DFT results

hexagonal Cu5Si (space group P-62m, no. 189) | PBEsol | formation energy per atom: -0.09 eV per atom
tetragonal CdSiAs2 (space group P-4m2, no. 115) | PBEsol | formation energy per atom: 0.00 eV per atom [measured: CdSiAs2 (I-42d): formation enthalpy -74.5 kJ/mol]
monoclinic ZnAl2SeS3 (space group Cm, no. 8) | LDA | formation energy per atom: -1.07 eV per atom
monoclinic MoWTi2Si2Ge6 (space group C2, no. 5) | PET-OMAD-S (machine-learned potential) | formation energy per atom: -0.36 eV per atom
monoclinic KNaYScTe4 (space group P2/m, no. 10) | rSCAN (remark: doubtful: it includes the strain energy of another functional's geometry) | formation energy per atom: -1.50 eV per atom
monoclinic YSc3S6 (space group Cm, no. 8) | PET-OMAD-S+D3(BJ) (machine-learned potential) | formation energy per atom: -2.06 eV per atom
rhombohedral Mg3In2Se6 (space group R3, no. 146) | PET-OMat-S+D3(BJ) (machine-learned potential) | formation energy per atom: -0.88 eV per atom
monoclinic BaCa2I4Br2 (space group C2, no. 5) | PET-MAD-S 1.6 (machine-learned potential) | formation energy per atom: -2.21 eV per atom
monoclinic TiTe3 (space group P21/m, no. 11) | r2SCAN+D3(BJ) | formation energy per atom: -0.58 eV per atom
Mo3Co (space group Pm-3n) | SevenNet-0 (machine-learned potential) | formation energy per atom: -0.05 eV per atom
Sr3Ca3As4P2 (space group P-62m) | TM | formation energy per atom: -1.11 eV per atom
orthorhombic TaZrWSi6 (space group Fmm2, no. 42) | LDA | formation energy per atom: -0.44 eV per atom
rhombohedral Sc2YAl2N5 (space group R3m, no. 160) | r2SCAN+D3(BJ) | formation energy per atom: -1.76 eV per atom
cubic Mn4Pt4BiSb3 (space group P-43m, no. 215) | PBEsol | formation energy per atom: -0.22 eV per atom
tetragonal Mg3Hg2O5 (space group I4/mmm, no. 139) | PBEsol | formation energy per atom: -1.67 eV per atom
cubic V3PdN (space group Pm-3m, no. 221) | r²SCAN | formation energy per atom: -0.68 eV per atom
trigonal ScAlPAs (space group P3m1, no. 156) | LDA | formation energy per atom: -0.64 eV per atom
orthorhombic CdSnBiSb (space group I212121, no. 24) | PET-OMAD-S (machine-learned potential) | formation energy per atom: 0.06 eV per atom
rhombohedral ScIn3AlN5 (space group R3m, no. 160) | HSE06 | formation energy per atom: -0.52 eV per atom
PdPt5Ge3 (space group Amm2) | AM05 (remark: doubtful: it includes the strain energy of another functional's geometry) | formation energy per atom: -0.38 eV per atom
tetragonal BaScNi2Si2 (space group P4mm, no. 99) | rev-vdW-DF2 | formation energy per atom: -0.55 eV per atom
tetragonal LaY2In (space group P4/mmm, no. 123) | PBEsol | formation energy per atom: -0.29 eV per atom
tetragonal MgZn3O4 (space group P-4m2, no. 115) | MS2 | formation energy per atom: -1.68 eV per atom
monoclinic Sr2Sn3O8 (space group C2/m, no. 12) | HSE06 | formation energy per atom: -2.14 eV per atom
TiCu2 (space group Cmcm) | PBEsol | formation energy per atom: -0.13 eV per atom
Rb2HfCl4Br2 (space group I4/mmm) | r²SCAN | formation energy per atom: -2.20 eV per atom
tetragonal VPd2Cu (space group P4/mmm, no. 123) | rev-vdW-DF2 | formation energy per atom: -0.20 eV per atom
rhombohedral SrPbF6 (space group R-3m, no. 166) | RPA@r2SCAN | formation energy per atom: -2.76 eV per atom
tetragonal Cu4TiTe4 (space group I-42m, no. 121) | r²SCAN | formation energy per atom: -0.35 eV per atom
monoclinic Sr2BaPbTe4 (space group P2/m, no. 10) | r2SCAN+rVV10 (remark: doubtful: it includes the strain energy of another functional's geometry) | formation energy per atom: -1.64 eV per atom
Sr4Se2BrCl3 (space group Cm) | r2SCAN+SOC | formation energy per atom: -2.58 eV per atom
orthorhombic Cu2In4SbPSe4 (space group C222, no. 21) | PET-OMat-S (machine-learned potential) | formation energy per atom: -0.32 eV per atom